Simulation summary

Within ωB97X-D3(BJ), the transition state of the gas-phase reaction Hf(CH3O)3Cp + Si(NH2)4 → Hf(CH3O)2(NH2)Cp + Si(NH2)3(OCH3) (singlet path, step 2 of 2; second reactant: a molecular model of an amino group; surface modeled: silicon nitride) (remark: another of the model's groups binds in the highest saddle, which may lie too low) is found to have a magnitude of the imaginary wavenumber of 119 cm⁻¹, a r(Hf–N) for the extra bond linking the two reactants of 2.41 Å, a Mayer bond order (MBO) of the additional Hf–N bond linking the reactants of 0.35 and a Hirshfeld fragment charge (first reactant) of -0.07 e.
the TS of the ligand exchange SnCl4(g) + Al(CH3)3(g) → Sn(CH3)Cl3(g) + Al(CH3)2Cl(g) (singlet path) was studied in ωB97X-D3(BJ), where its magnitude of the imaginary wavenumber equals 91 cm⁻¹ and its Hirshfeld fragment charge (first reactant) equals 0.16 e.
Within ωB97X-D3(BJ), the gas-phase TS for protolytic formation of Zr(CH3O)Cl3 from ZrCl4 and CH3OH with release of HCl (singlet path) is found to have a magnitude of the imaginary wavenumber of 448 cm⁻¹ and a Hirshfeld fragment charge (first reactant) of -0.04 e.
the transition state of the gas-phase ligand exchange SiBr4 + Si2H6 → SiHBr3 + SiH3SiH2Br (singlet path) was studied in ωB97X-D3(BJ), where its magnitude of the imaginary wavenumber equals 240 cm⁻¹, its Si–Si distance (additional bond between the reactants) equals 3.03 Å, its silicon–silicon Mayer bond order for the additional bond joining the two reactants equals 0.13 and its Hirshfeld fragment charge (first reactant) equals -0.01 e.
the transition state of the gas-phase ligand exchange Rh(MeCp)(chd) + AlH3 → RhH(chd) + AlH2(MeCp) (singlet path, step 1 of 2; chd: 1,3-cyclohexadiene) was studied in ωB97X-D3(BJ), where its magnitude of the imaginary wavenumber equals 232 cm⁻¹, its r(Rh–Al) for the extra bond linking the two reactants equals 2.97 Å, its Mayer bond order (MBO) of the additional Rh–Al bond linking the reactants equals 0.18 and its Hirshfeld fragment charge (first reactant) equals 0.29 e.
the transition state of the gas-phase addition MoO2I2 + H2O → MoO(OH)2I2 (singlet path) was studied in ωB97X-D3(BJ), where its magnitude of the imaginary wavenumber equals 1447 cm⁻¹ and its Hirshfeld fragment charge (first reactant) equals -0.01 e.
the transition state of the gas-phase protolysis WOCl4 + (CH3)3CNH2 → WO((CH3)3CNH)Cl3 + HCl (singlet path) was studied in ωB97X-D3(BJ), where its magnitude of the imaginary wavenumber equals 440 cm⁻¹ and its Hirshfeld fragment charge (first reactant) equals -0.09 e.
the transition state of the gas-phase protolysis Zn(C2H5)2 + CH3CH(CH3)OH → Zn(CH3CH(CH3)O)(C2H5) + C2H6 (singlet path) was studied in ωB97X-D3(BJ), where its magnitude of the imaginary wavenumber equals 1419 cm⁻¹, its r(Zn–H) for the extra bond linking the two reactants equals 1.85 Å, its Mayer bond order (MBO) of the additional Zn–H bond linking the reactants equals 0.12 and its Hirshfeld fragment charge (first reactant) equals 0.11 e.
Within ωB97X-D3(BJ), the transition state of the gas-phase silylation Al(CH3CH(CH3)O)(CH3)2 + SiH4 → Al(CH3CH(CH3)O)(SiH3)(CH3) + CH4 (singlet path) is found to have a magnitude of the imaginary wavenumber of 1422 cm⁻¹, a r(Al–H) for the extra bond linking the two reactants of 1.67 Å, a Mayer bond order (MBO) of the additional Al–H bond linking the reactants of 0.29 and a Hirshfeld fragment charge (first reactant) of 0.03 e.
the TS of the ligand exchange MoI4(g) + SiH2Cl2(g) → MoClI3(g) + SiH2ClI(g) (triplet path) was studied in ωB97X-D3(BJ), where its magnitude of the imaginary wavenumber equals 122 cm⁻¹, its Hirshfeld fragment charge (first reactant) equals 0.10 e and its total spin population on the atoms of the first reactant equals 1.93.
the transition state of the gas-phase protolysis TiBr4 + H2O2 → Ti(OOH)Br3 + HBr (singlet path) was studied in ωB97X-D3(BJ), where its magnitude of the imaginary wavenumber equals 716 cm⁻¹ and its Hirshfeld fragment charge (first reactant) equals -0.12 e.
the transition state of the gas-phase reaction Hf(MeCp)2(CH3)2 + cyclo[NHSiH2NHSiH2] → Hf(cyclo[NSiH2NHSiH2])(MeCp)2(CH3) + CH4 (singlet path; second reactant: a molecular model of a silazane ring of two Si; surface modeled: silicon nitride) was studied in ωB97X-D3(BJ), where its magnitude of the imaginary wavenumber equals 1142 cm⁻¹, its r(Hf–H) for the extra bond linking the two reactants equals 2.14 Å, its Mayer bond order (MBO) of the additional Hf–H bond linking the reactants equals 0.23 and its Hirshfeld fragment charge (first reactant) equals 0.09 e.
the transition state of the gas-phase reaction HfCp2Cl2 + SiF(OH)(OSiH3)2 → Hf(OSiF(OSiH3)2)Cp2Cl + HCl (singlet path; second reactant: a molecular model of a silanol beside a fluoride; surface modeled: silica) was studied in ωB97X-D3(BJ), where its magnitude of the imaginary wavenumber equals 106 cm⁻¹ and its Hirshfeld fragment charge (first reactant) equals 0.08 e.
the transition state of the gas-phase reaction MoO2Br2 + Si(OSiH3)3 → MoO2Br + SiBr(OSiH3)3 (doublet path; second reactant: a molecular model of an E′ centre, which is a threefold Si with an unpaired electron; surface modeled: silica) was studied in ωB97X-D3(BJ), where its magnitude of the imaginary wavenumber equals 173 cm⁻¹, its Hirshfeld fragment charge (first reactant) equals 0.05 e and its total spin population on the atoms of the first reactant equals 0.25.
Within ωB97X-D3(BJ), the transition state of the gas-phase oxidative addition Ru(acac)2(CO) + HCl → RuH(acac)2Cl(CO) (singlet path; acac: acetylacetonate) is found to have a magnitude of the imaginary wavenumber of 214 cm⁻¹, a r(C–H) for the extra bond linking the two reactants of 1.40 Å, a Mayer bond order (MBO) of the additional C–H bond linking the reactants of 0.34 and a Hirshfeld fragment charge (first reactant) of 0.29 e.
Within ωB97X-D3(BJ), the abstraction transition state of Zn(C2H5)2(g) + H(g) → Zn(C2H4)(C2H5)(g) + H2(g) (doublet path) is found to have a magnitude of the imaginary wavenumber of 1165 cm⁻¹, a Hirshfeld fragment charge (first reactant) of 0.04 e and a total spin population on the atoms of the first reactant of 0.59.
the transition state of the gas-phase reaction Si(CH3)3(N(CH3)2) + C6H5OH → Si(CH3)3(OC6H5) + HN(CH3)2 (singlet path; second reactant: a molecular model of a phenolic hydroxyl; surface modeled: an oxidised carbon mask, or a resist) was studied in ωB97X-D3(BJ), where its magnitude of the imaginary wavenumber equals 102 cm⁻¹ and its Hirshfeld fragment charge (first reactant) equals 0.33 e.
Within ωB97X-D3(BJ), the transition state of the gas-phase protolysis Ir(MeCp)(chd) + HCOOH → Ir(HCOO)(chd) + MeCpH (singlet path; MeCpH: 1-methylcyclopentadiene, chd: 1,3-cyclohexadiene) is found to have a magnitude of the imaginary wavenumber of 1592 cm⁻¹ and a Hirshfeld fragment charge (first reactant) of 0.08 e.
the transition state of the gas-phase reaction Al(CH3CH(CH3)O)(CH3)2 + cyclo[OSiH2OSiH2OSiH2] → Al(OSiH2OSiH2OSiH2OCH(CH3)2)(CH3)2 (singlet path, step 2 of 2; second reactant: a molecular model of a siloxane ring of three Si; surface modeled: silica) was studied in ωB97X-D3(BJ), where its magnitude of the imaginary wavenumber equals 80 cm⁻¹ and its Hirshfeld fragment charge (first reactant) equals 0.10 e.
Within ωB97X-D3(BJ), the gas-phase TS for protolytic formation of BCl2OCH(CH3)2 from BCl3 and CH3CH(CH3)OH with release of HCl (singlet path) is found to have a magnitude of the imaginary wavenumber of 1050 cm⁻¹ and a Hirshfeld fragment charge (first reactant) of -0.22 e.
Within ωB97X-D3(BJ), the transition state of the gas-phase reaction Si(OCH3)3(CH2CH2CH3) + Si(OH)3(Si(OH)3) → Si(OCH3)2(Si(OH)3)(CH2CH2CH3) + Si(OH)3(OCH3) (singlet path; second reactant: a molecular model of an oxygen vacancy, which is an Si-Si bond; surface modeled: silica) is found to have a magnitude of the imaginary wavenumber of 141 cm⁻¹, a Si–Si distance (additional bond between the reactants) of 3.00 Å, a silicon–silicon Mayer bond order for the additional bond joining the two reactants of 0.14 and a Hirshfeld fragment charge (first reactant) of 0.22 e.
the transition state for the oxidative addition reaction Co(CH2CHCH2)(CO)2 + H2 → CoH2(CH2CHCH2)(CO)2 in the gas phase (singlet path, step 2 of 2) was studied in ωB97X-D3(BJ), where its magnitude of the imaginary wavenumber equals 377 cm⁻¹ and its Hirshfeld fragment charge (first reactant) equals 0.05 e.
Within ωB97X-D3(BJ), the transition state of the gas-phase oxidative addition MoCl4 + CH3OH → MoH(CH3O)Cl4 (singlet path) is found to have a magnitude of the imaginary wavenumber of 1089 cm⁻¹ and a Hirshfeld fragment charge (first reactant) of 0.09 e.
the transition state of the gas-phase oxidative addition Rh(acac) + CH3OH → RhH(CH3O)(acac) (singlet path; acac: acetylacetonate) was studied in ωB97X-D3(BJ), where its magnitude of the imaginary wavenumber equals 1250 cm⁻¹, its r(Rh–C) for the extra bond linking the two reactants equals 2.32 Å, its Mayer bond order (MBO) of the additional Rh–C bond linking the reactants equals 0.23, its r(Rh–H) for the extra bond linking the two reactants equals 1.86 Å, its Mayer bond order (MBO) of the additional Rh–H bond linking the reactants equals 0.22 and its Hirshfeld fragment charge (first reactant) equals 0.04 e.